Q: What does HSE06@PBE give for a sheet of InTe (on the lattice of InSe)?
A: The EA is 3.38 eV.

Task: estimate the PBEsol result for a two-dimensional crystal of ZrSnS2Se2 (isotropic in-plane strain of +2%).
Answer: EA 6.24 eV